First-principles data

When the (100) surface of LaNi2SnP [P4/nmm] (8.5 Å film) is calculated with vdW-DF-cx (remark: doubtful: it includes the strain energy of another functional's geometry), the E_surf is 1.43 J/m².

When the (110) Heusler ScPd2In surface (4.6 Å film) is calculated with HSE06 (remark: doubtful: it includes the strain energy of another functional's geometry), the E_surf is 1.18 J/m².

We ran PET-OMAD-S (machine-learned potential) on the (100) SrPd2P4 surface [I4/mmm] (6.9 Å film) and found that its E_surf is 0.67 J/m².

When the (110) gallium orthovanadate surface [Cmcm] (13.8 Å film) is calculated with HSE06, the E_surf is 2.12 J/m².

When the (010) surface of Al5P4As [Cm] (7.8 Å film) is calculated with HSE06, the E_surf is 0.94 J/m².

When the (100) VMo4 surface [C2/m] (6.3 Å film) is calculated with PBEsol, the E_surf is 3.30 J/m².

When the (100) orthorhombic beryllium silicon nitride surface (10.0 Å film) is calculated with WC (remark: doubtful: it includes the strain energy of another functional's geometry), the E_surf is 2.79 J/m².

When the (11-20) CdSnS2 surface [P63mc] (9.9 Å film) is calculated with LDA (remark: doubtful: it includes the strain energy of another functional's geometry), the E_surf is 0.37 J/m².

We ran PBEsol on the (001) Y5Ir2 surface [C2/c] (7.1 Å film) and found that its E_surf is 1.28 J/m².

We ran HSE03 on the (100) AgCd2AlS4 surface [I-42m] (8.6 Å film) (remark: doubtful: it includes the strain energy of another functional's geometry) and found that its E_surf is 0.64 J/m².

When the (100) Co3NiCu3 surface [I4mm] (5.0 Å film) is calculated with r2SCAN, the E_surf is 2.08 J/m².

When the (110) AuInSn surface [F-43m] (9.3 Å film) is calculated with HSEsol+SOC (remark: doubtful: it includes the strain energy of another functional's geometry), the E_surf is 0.67 J/m².

When the (10-10) Ni2Cu3Al3 surface [P-62m] (16.8 Å film) is calculated with PBEsol, the E_surf is 2.11 J/m².

When the (11-20) AlB2-type BaGa2 surface (4.4 Å film) is calculated with TM (remark: doubtful: it includes the strain energy of another functional's geometry), the E_surf is 0.83 J/m².

We ran WC on the (010) surface of Cs2SrZn2Se4 [C2/m] (8.4 Å film) (remark: doubtful: it includes the strain energy of another functional's geometry) and found that its E_surf is 0.42 J/m².

When the (110) MgIrAgIn surface [F-43m] (6.8 Å film) is calculated with r²SCAN+SOC (remark: doubtful: it includes the strain energy of another functional's geometry), the E_surf is 1.10 J/m².